## Rh (Fm3̄m), substitutional Zn on the Rh site at the maximum of the generalized stacking fault energy (GSFE) curve for 1/6[112̄] slip on the (111) plane
RPBE on r2SCAN geometries results
remark: not checked against measurements
ΔE_seg (site adjacent to the fault plane, nearest position, negative = segregation favored): -0.107 eV

## bare W(110), tris(dimethylamino)silane adsorbed, 1.13 nm² cell
RPBE//r2SCAN+rVV10 results
remark: not checked against measurements
E_ads of the molecule (negative = bound): 0.70 eV

## an isolated pair of neutral Ge and Br atoms, lowest electronic state found, relative to the separate atoms
scalar-relativistic ωB97M-V results
remark: not checked against measurements
pair potential V(r) at r = 0.6 Å: 1014.8 eV
pair potential V(r) at r = 0.7 Å: 568.7 eV
pair potential V(r) at r = 0.8 Å: 326.8 eV
pair potential V(r) at r = 0.9 Å: 198.4 eV
pair potential V(r) at r = 1 Å: 125.7 eV
pair potential V(r) at r = 1.1 Å: 81.49 eV

## Al(CH₃)₂Cl₂* dissociation into Al(CH₃)Cl₂* and CH₃* on the Al/Rh-terminated RhAl(110) surface
harmonic transition-state theory on rev-vdW-DF2 results
remark: this method missed its lab check on barriers
log10 kf(200 °C) in s⁻¹: 10.4
log10 kf(300 °C) in s⁻¹: 10.6
log10 kf(400 °C) in s⁻¹: 10.8
log₁₀(k_−1/s⁻¹), reverse step, per site with θ = 1 for each reacting adsorbate, T = 300 °C: 6.4

## Pt(111)/Pca2_1-Hf₀.₅Zr₀.₅O₂(111)/Pt(111) junction in short circuit, 6 cation planes thick, ordered alloy, fcc Pt strained to fit the film, abrupt single-domain model, polarization counted from cubic fluorite, polarized from bottom to top, with one O vacancy just above cation plane 1 from the bottom (by its place in the cubic fluorite), on a site that is fourfold in the bulk, one per 45 Å², neutral cell, planes counted from the interface that the polarization points away from
r2SCAN+rVV10 results
remark: not checked against measurements; an electrode reconstructed
N(EF) in cation plane 1: 0.039 per eV per cation
N(EF) in cation plane 2: 0.0021 per eV per cation
N(EF) in cation plane 3: 0.00012 per eV per cation
N(EF) in cation plane 4: 0.00015 per eV per cation
N(EF) in cation plane 5: 0.0027 per eV per cation
N(EF) in cation plane 6: 0.045 per eV per cation

## NiSi (Pnma), Mg interstitial defect
PBEsol on r2SCAN geometries results
remark: not checked against measurements; it pushes an atom of Ni off its site
heat of solution of Mg from bulk magnesium: 3.01 eV

## MoSi₂ (I4/mmm), vacancy-mediated Pt diffusion, on Mo's site, paired with a vacancy of Mo
DFT-r2SCAN results
Bader charge of Pt in the lowest-energy configuration: -1.23 e
magnetic moment of the platinum atom in the minimum-energy configuration: 0.0 Bohr magnetons
relaxation volume Ω_rel of the lowest-energy state: -1.2 Å^3
closest Pt-Si contact in the lowest-energy structure: 2.57 Å
closest Pt-Mo contact in the lowest-energy structure: 3.12 Å

## 3C-SiC:P (F-43m, [P] = 3.0×10²¹ cm⁻³, 6.25% of Si sites), periodic array of neutral dopants, at the undoped r2SCAN lattice, no spin-orbit coupling
LAK on r2SCAN geometries results
remark: not checked against measurements
EF relative to the CB edge (undoped host, equal number of excess electrons, jellium countercharge): 0.952 eV

## cyclo[C(CH(CH₃)₂)CH₂CH₂C(CH₃)CHCH](ads) → cyclo[C(CH(CH₃)₂)CHCH₂C(CH₃)CHCH](ads) + H(ads) on Ru(101̄1)
optB88-vdW//rev-vdW-DF2 results
remark: not checked against measurements
ΔrE for separately adsorbed species: -0.66 eV

## antipolar o-Hf₀.₅Zr₀.₅O₂ (Pbca) with 6.25% Ca cation substitution compensated by 3.12% vacancies on the O sublattice, stress-free, one quasi-random Hf15Zr15Ca2O62 cell
DFT-PBEsol results
remark: not checked against measurements
shortest lattice parameter of the pseudocubic cell: 5.007 Å
intermediate pseudocubic lattice parameter: 5.098 Å
longest pseudocubic lattice parameter: 5.249 Å

## a free-standing (100) film of 8 cation layers cut from tetragonal (P42/nmc) ZrO2, indexed on a 3.6 × 3.6 × 5.2 Å cell, at +1.5% biaxial strain, bare
one-shot HSE06 on r2SCAN+rVV10 orbitals and geometries results
remark: not checked against measurements; it may have no barrier to the lower form; only metastable; the k-mesh can miss a band edge
electron affinity from the bulk CBM, averaged over both surfaces: 1.94 eV

## 3C-SiC, N-vacancy pair (N_C–Vac_C), 3C polytype, charge 0, spin 1/2, about Cs symmetry, nucleus: C with 4 Si at 1.87 to 1.90 Å, 1.87 Å from the atom with the most spin, mean of 2 alike
DFT-HSE06 results
smallest-magnitude principal value of the ¹³C hyperfine tensor: 21.6 MHz
intermediate-magnitude principal value of the ¹³C hyperfine tensor: 21.9 MHz
principal ¹³C hyperfine coupling constant of largest magnitude: 38.5 MHz
core polarisation term of the ¹³C isotropic HFCC: -5.48 MHz

## β-Si₃N₄(0001) slab terminated by 6.0 NH₂ and 6.0 NH per square nanometer of surface, surface N atom (bonded to 2 H and Si, and to Zn of the adsorbate; level with the adsorbate-free surface's top heavy atom) beside intact adsorbed ZnMe2, coverage 0.67 per nm²
r2SCAN ΔSCF on r2SCAN+rVV10 geometries results
remark: its lab check passed, but had no case like this
BE(N 1s) relative to E_vac of the surface prior to adsorption (single-line experimental calibration): 402.47 eV
ΔBE(N 1s) vs. the substrate peak: 2.05 eV
initial-state contribution to the N 1s core-level shift relative to the substrate peak: 1.32 eV
relaxation contribution to the N 1s chemical shift with respect to the substrate peak: 0.73 eV

## isolated neutral K–Os atom pair, lowest electronic state found, relative to the separate atoms
scalar-relativistic PBE0 results
remark: not checked against measurements
pair potential V(r) at r = 0.7 Å: 628.1 eV
pair potential V(r) at r = 0.8 Å: 373.8 eV
pair potential V(r) at r = 0.9 Å: 226.7 eV

## (3 NH₂ + 1 NH₃) per 4 top Al atoms on AlN(0001), reaction Ru(PhEt)(Et-chd) → Ru(PhEt)* + Et-chd (Ru(PhEt)(Et-chd) = (1-ethyl-1,4-cyclohexadiene)(ethylbenzene)ruthenium), 1.00 nm² cell
rev-vdW-DF2//r2SCAN+rVV10 results
remark: r2SCAN+rVV10 missed its lab check on barriers; a lower path may exist; crowded by its periodic images; from a constrained structure, not a true saddle; the polar slab has an unscreened field
energy barrier with respect to the adsorbed state: 2.17 eV

## reaction NbH3Cp2* → NbH2Cp2* + H* on Si-terminated NbSi2(10-12) precovered with 4.9 I per nm², 2.05 nm² cell
rev-vdW-DF2 results
remark: this method missed its lab check on clean surfaces' barriers; the barrier may be far too high, as the path may not begin at the reactant's lowest pose; the layer rearranges into a higher form than its reference, and a lower one may exist
transition-state energy referenced to the vapour-phase reactant: 0.76 eV
ΔΔE_TS (covered − clean, each vs. gas phase): 1.98 eV